We ran transition-state theory on r2SCAN+rVV10 on an isolated Ni adatom on Cu(111) under 3% biaxial tensile strain (remark: not checked against measurements; only a scale, as the barrier is under 3 kT) and found that its rate constant k_hop(25 °C) per path, easiest direction is 2.2e+11 s⁻¹, its rate constant k_hop(100 °C) per path, easiest direction is 3.5e+11 s⁻¹, its rate constant k_hop(250 °C) per path, easiest direction is 5.9e+11 s⁻¹ and its rate constant k_hop(400 °C) per path, easiest direction is 7.9e+11 s⁻¹. When vacancy-assisted Li migration in V2AlC in P63/mmc, hexagonal (occupying the Al lattice site, associated with a missing Al atom) is calculated with PBEsol on r2SCAN geometries (remark: the same calculation in r2SCAN missed its lab check), the E_a for diffusion at constant c_v is 0.96 eV. When Se on S's site next to Se on S's site in 2H-MoS2 in P63/mmc (2H polytype, at the measured lattice, charge 0, atom: S with 3 Mo at 2.40 Å, 5.5 Å from the defect) is calculated with PBEsol ΔSCF on r2SCAN geometries (remark: such values missed their lab check, which had only other elements), the S 2p core-electron binding energy shift (ΔCEBE) relative to the pristine lattice is -0.03 eV. When the gas-phase ion-pair formation e⁻ + Mn(MeCp)(CO) → Mn(MeCp)⁻ + CO⁺ + e⁻ is calculated with CCSD(T)//ωB97X-D3(BJ) (remark: not checked against measurements; spin-contaminated), the thermodynamic threshold (T = 0 K) is 13.85 eV. We ran DFT (r2SCAN) on tantalum replacing aluminum at a Σ9 (221)/[1-10] symmetrical tilt grain boundary in NiAl with the CsCl structure (1.35 at/nm² of solute) (remark: a lower structure may exist) and found that its shortest tantalum-nickel distance is 2.48 Å, its shortest tantalum-aluminum distance is 2.72 Å, its q_Bader(Ta solute) is 0.97 e and its additional expansion perpendicular to the boundary plane vs. the clean boundary is 0.01 Å. When the short-circuited Pt/o-Hf0.5Zr0.5O2/Pt heterostructure (polar Pca2_1 phase, all layers (111)-oriented) (6 cation planes thick, ordered alloy, fcc Pt strained to fit the film, abrupt single-domain model, polarization counted from cubic fluorite, with 1/2 H added for each outermost cation at its top interface, at the bottom electrode) is calculated with PBEsol on r2SCAN+rVV10 geometries (remark: the same calculation in r2SCAN+rVV10 missed its lab check; an electrode reconstructed; includes any change in the interface's bonding), the ΔΦ_B for electrons (P away from electrode − P toward electrode) is 0.05 eV. We ran ωB97M-V//ωB97X-D3(BJ) on gaseous Mn(iPr-amd)2 (name: bis(N,N'-diisopropylacetamidinato)manganese) (remark: not checked against measurements; spin-contaminated) and found that its vertical IE is 6.88 eV. We ran ωB97X-D3(BJ) on the pre-reaction complex of the gas-phase protolysis Sn(NH2)Cl + NH3 → Sn(NH2)2 + HCl (in the singlet electronic state) and found that its entropy difference ΔS vs. free reactants (298 K, 1 bar) is -131.2 J/(mol K) and its Hirshfeld partial charge summed over the first reactant's atoms is -0.23 e. We ran RPBE//r2SCAN+rVV10 on the ligand transfer F* + In(CH3)3 → CH3* + InF(CH3)2, which hands CH3 to a top Hf atom (originally bonded to 6 F) on HfF4(100) (1.52 nm² cell) (remark: r2SCAN+rVV10 missed its lab check on barriers) and found that its reaction barrier with respect to the adsorbed reactant is 0.10 eV, its E_TS − E_separated reactants is 0.57 eV and its E_a,rev (from the adsorbed products) is 0.10 eV. When a Nb-on-Y substitution (NbY) in YAG (Y3Al5O12) is calculated with DD-RSH-CAM, the ZPL of the conduction-band-to-defect transition (initial charge state +2) is 4.52 eV, the relaxation energy for electron capture in charge state +2 is 1.01 eV, the mean phonon energy ħω for electron capture at q = +2 is 83 meV, the S (Huang–Rhys, lower bound) for e⁻ capture at q = +2 is 12.1, the classical energy barrier to non-radiative electron capture by the defect in charge state +2 is 3.05 eV and the vertical emission energy for radiative electron capture by the +2 state is 3.51 eV. We ran LAK on r2SCAN geometries on an O atom (bonded to 2 Ga and 1 Zn; 3.71 Å from the defect) at interstitial H (charge +1; as a hydroxyl; nearest metals Ga at 2.3 Å, Zn at 2.3 Å, Ga at 2.7 Å, Ga at 3.0 Å and Ga at 3.6 Å) in amorphous GaZnO_x (Ga/Zn = 5/1) (remark: such values missed their lab check; a learned potential made the glass) and found that its oxygen-17 quadrupolar coupling C_Q is 4.18 MHz. We ran optB86b-vdW on r2SCAN geometries on a Cr-on-Si substitution (CrSi) in Ni2Si in Pnma, orthorhombic (remark: not checked against measurements) and found that its defect formation energy of dissolved Cr, chemical potentials fixed by bulk Cr and bulk Si is 2.13 eV. We ran harmonic transition-state theory on rev-vdW-DF2 on the dissociation of Al(CH3)3* into Al(CH3)2* and CH3* on the Al-terminated Al3Ti(110) slab precovered by CH3CH(CH3)O at 3.6 per nm² (1.4 nm² surface supercell) (remark: this method missed its lab check on clean surfaces' barriers; an adsorbed state may be short-lived; the saddle has no imaginary mode on a rigid slab; the layer rearranges into a higher form than its reference, and a lower one may exist) and found that its log10 of the forward rate constant in s⁻¹ at 200 °C is 2.6, its log10 of the forward rate constant in s⁻¹ at 300 °C is 3.8 and its log10 of the forward rate constant in s⁻¹ at 400 °C is 4.6. We ran hybrid DFT (HSE06) on the O self-interstitial paired with a Zr-on-Ga substitution (O_i–Zr_Ga) in beta-Ga2O3 in C2/m, monoclinic (most favourable atomic arrangement for each defect charge) (remark: not checked against measurements) and found that its relaxation volume (charge state -1, electron reservoir at the VBM) is 18.9 Å^3, its V_rel (q = -1, E_F = CBM) is 11.4 Å^3, its slope of defect formation energy vs. (001) biaxial tensile strain, charge state -1, Fermi level at VBM is -312 meV/% and its ∂E_form/∂ε for [100] uniaxial loading with free lateral relaxation, tensile strain positive, charge -1, Fermi energy at the VBM is -57 meV/%. We ran r2SCAN+rVV10 on scandium-doped HfO2 in the polar Pca2_1 phase, Sc on 6.25% of cation sites with compensating V_O on 1.56% of O sites (Hf30Sc2O63 SQS supercell, one configuration, matched to the polar phase's (001) plane at -2% biaxial strain, own lowest-energy orientation) and found that its average Bader charge of Sc is 2.11 e, its average Bader charge of Hf is 2.73 e and its average Bader charge of O is -1.36 e. We ran hybrid DFT (HSE06) on a H interstitial defect paired with a N-on-O substitution (H_i–N_O) in hexagonal La2O3 in P-3m1, trigonal (charge +1, spin 1/2, on the O site with 6 La at a mean 2.73 Å, about C1 symmetry, nucleus: O with 4 La at 2.39 to 2.49 Å and 1 H at 2.41 Å, 3.02 Å from the atom with the most spin) (remark: this charge is never the stable one) and found that its atomic p spin population ρ_p (PAW sphere) is 0.025 electrons. When a H interstitial defect paired with a Nb-on-Zr substitution (H_i–Nb_Zr) in monoclinic ZrO2 in P21/c, monoclinic (charge state 0) is calculated with DFT (r2SCAN), the net Bader charge of one zirconium atom located 3.7 Å from the centre of the defect is 2.66 e, the net Bader charge of one zirconium atom located 3.8 Å from the centre of the defect is 2.66 e and the net Bader charge of one oxygen atom located 4.4 Å from the centre of the defect is -1.36 e. We ran harmonic transition-state theory on rev-vdW-DF2 on the reaction SiHCl3* → SiHCl2* + Cl* on Si-terminated MnP-type RhSi(011) (axes b < a < c) precovered with 20.2 Rh per nm² (1.58 nm² surface supercell) (remark: this method missed its lab check on clean surfaces' barriers; an adsorbed state may be short-lived; it may split as it lands; the saddle is mainly another motion than the bond's breaking) and found that its log10 of the forward rate constant in s⁻¹ at 200 °C is 11.3, its log10 of the forward rate constant in s⁻¹ at 300 °C is 11.5 and its log10 of the forward rate constant in s⁻¹ at 400 °C is 11.7. We ran DFT-LDA on polar orthorhombic (Pca21) ZrO2 with Al on 6.25% of the cation sites and Ta on 6.25% of the cation sites ((001) film at 0% biaxial strain, one quasi-random Zr28Al2Ta2O64 cell, lowest unconstrained path found for polarization reversal in 32 formula units) (remark: not checked against measurements) and found that its switching barrier E_b is 22.3 meV per formula unit. We ran LAK on r2SCAN geometries on an O atom (bonded to 4 In; 3.72 Å from the defect) at an O vacancy (charge +2; the missing O was bonded to 1 In, 1 Ga and 1 Zn; nearest metals Zn at 1.8 Å, Ga at 2.0 Å, In at 2.6 Å, In at 3.3 Å and In at 3.4 Å) in amorphous In-Ga-Zn oxide (In:Ga:Zn = 3:1:2) (remark: such values missed their lab check; a learned potential made the glass; the structure isn't a minimum in HSE06) and found that its oxygen-17 quadrupolar coupling C_Q is 4.73 MHz. When nitrogen vacancy (V_N) in the vicinity of the HfO2/GaN(0001) interface (in GaN, 3.5 Å from interface 2 (GaN (000-1), N face, against HfO2), 4 Ga neighbours) is calculated with TASK (remark: one site in one model; the same calculation in HSE06 missed its lab check), the Hubbard U of the defect level, U_eff, with q = +2 as the middle charge state is -0.19 eV, the Hubbard U of the defect level, U_eff, with q = +1 as the middle charge state is 2.62 eV and the Hubbard U of the defect level, U_eff, with q = 0 as the middle charge state is -0.22 eV. We ran HSE06-D3(BJ)//r2SCAN+rVV10 on the ligand transfer F* + AlCl2(CH3) → Cl* + AlFCl(CH3), which hands Cl to a top Hf atom (originally bonded to 5 F and 3 O) on fluorinated monoclinic HfO2(-111) surface at a F coverage of 18.3 nm⁻² (surface unit cell of 1.31 nm²) (remark: not checked against measurements; other bonds change too; the starting site has a lower form; the surface is metastable, as it has a lower form) and found that its reaction energy from the most strongly bound state found to the separated products is 2.16 eV. We ran optB88-vdW//rev-vdW-DF2 on HfNF2 adsorbed on the Hf/N-terminated HfN(100) surface (remark: the same calculation in rev-vdW-DF2 missed its lab check) and found that its formation energy relative to Hf(s), HF(g), NH3(g) and H2(g) is -5.70 eV. When an Y-on-Ge substitution paired with a Si-on-Ge substitution (YGe–SiGe) in alpha-quartz GeO2 (charge 0, spin 1/2, about C1 symmetry, nucleus: Si with 4 O at 1.58 to 1.64 Å, part of the defect, 3.66 Å from the atom with the most spin) is calculated with DD-PBE0 on HSE06 geometries (remark: a lower, rearranged state exists; the isotropic part lacks core polarization), the ²⁹Si Fermi contact term is 0.32 MHz and the ²⁹Si dipolar hyperfine coupling T (A∥ = a_iso + 2T) is -0.30 MHz. We ran PBEsol ΔSCF on HSE06 geometries on an O atom (bonded to 2 Si at 1.65 to 1.67 Å with an angle of 143°; 2.4 Å from the defect's centre; 0.4 Å into the Si from the interface) at interstitial H (charge 0; spin moment 1 μB; at the interface) in a stack of Si4O5N2/Si(001) (remark: atoms' shifts narrowly missed their lab check; one small model of the interface; atoms move off their sites; includes this model's interface dipole) and found that its initial-state contribution to the O 1s core-level shift relative to the mean line position inside defect-free amorphous Si4O5N2 is 0.52 eV and its O 1s binding energy shift arising from final-state effects, relative to the average line inside the amorphous Si4O5N2 in the absence of the defect is -1.07 eV. When the removal of one surface atom as Au(g) on bare Au(100) following fluorine adsorption, 5.9 × 10¹⁴ cm⁻² F added (surface unit cell of 1.34 nm²) is calculated with rev-vdW-DF2//r2SCAN+rVV10 (remark: not checked against measurements; an upper bound), the energy required for removal at the least strongly held site found, any ligands being taken from the surface is 3.59 eV. We ran r2SCAN ΔSCF on an O atom (of a hydroxyl; neighbours Ga at 1.95 Å (which has 5 O), Zn at 1.97 Å (4 O); H at 0.990 Å; 0.99 Å from the defect) at interstitial H (charge +1; as a hydroxyl; nearest metals Zn at 2.2 Å, Zn at 2.6 Å, Ga at 2.7 Å, Ga at 2.8 Å and In at 2.9 Å) in amorphous In-Ga-Zn-O (In:Ga:Zn = 1:2:1) (remark: a learned potential made the glass; without the cell's charged background, about 0.2 eV higher per unit of positive charge) and found that its oxygen 1s core-level binding energy minus its mean value in the film without defects is 1.10 eV. When SiH(CH3)3 adsorbed on Mo(110) already carrying 4.5 N(CH3)2 adsorbates per square nanometre (1.12 nm² surface supercell) is calculated with rev-vdW-DF2 (remark: this method missed its lab check on clean surfaces), the E_ads (negative if bound) is -0.34 eV. We ran r2SCAN+rVV10 on a RuAl(110)/Pca2_1-Hf0.5Zr0.5O2(001)/RuAl(110) heterostructure under short-circuit boundary conditions (8 cation planes thick, ordered alloy, CsCl-type RuAl strained to fit the film, abrupt single-domain model, polarization counted from cubic fluorite, with 1/2 O added and 1/2 H added for each outermost cation at its top interface, polarized toward the top interface, planes counted from the interface that the polarization points away from) (remark: not checked against measurements) and found that its average cation Bader charge in cation layer 1 is 2.50 e, its average cation Bader charge in cation layer 2 is 2.67 e, its average cation Bader charge in cation layer 3 is 2.67 e, its average cation Bader charge in cation layer 4 is 2.67 e, its average cation Bader charge in cation layer 5 is 2.67 e and its average cation Bader charge in cation layer 6 is 2.67 e. We ran LAK on r2SCAN geometries on MgZnO2 (Pmc21) with 6.25% of the Mg sites occupied by In (1.3×10²¹ cm⁻³) (ordered alloy, neutral dopants in a periodic supercell, undoped r2SCAN lattice parameters, without SOC) (remark: the same calculation in HSE06 missed its lab check; the Fermi level is uncertain) and found that its Fermi level with the valence band maximum set to zero is 3.571 eV and its energy upshift ΔE of the fundamental absorption edge is 0.729 eV. We ran RPBE on r2SCAN geometries on a Sn interstitial defect (Sn_i) in TaB2 in P6/mmm, hexagonal (remark: not checked against measurements; it pushes an atom of B off its site) and found that its heat of solution of Sn from bulk tin is 12.96 eV. We ran DD-PBE0 on HSE06 geometries on Sn on a lattice site paired with Mg on a lattice site (SnC–MgC) in C in Fd-3m, cubic (charge +1, spin 1/2, about Cs symmetry, nucleus: Mg with 9 C at 1.83 to 2.07 Å and 1 Sn at 2.26 Å, part of the defect, 3.71 Å from the atom with the most spin) (remark: the isotropic part lacks core polarization) and found that its isotropic hyperfine constant a(²⁵Mg) is 1.53 MHz and its anisotropic ²⁵Mg hyperfine coupling constant b (A∥ = a + 2b) is -1.30 MHz.